At the HSE06-D3(BJ)//r2SCAN+rVV10 level, the etch step (*Ge)3GeF + H2O(g) → (*Ge)2GeF(OH) + *GeH (H2O breaking the Ge-Ge back bond) on Ge(111), with one H on each top Ge atom (1.25 nm² cell) (remark: r2SCAN+rVV10 missed its lab check on barriers) shows an activation barrier (from the adsorbed state) of 2.10 eV, a transition-state energy (relative to the separated reactants) of 1.80 eV and a reverse barrier of 1.11 eV.